Simulation summary

According to DFT (r2SCAN), Sc3Pd2In in P4/mmm has a bulk modulus of 98 GPa.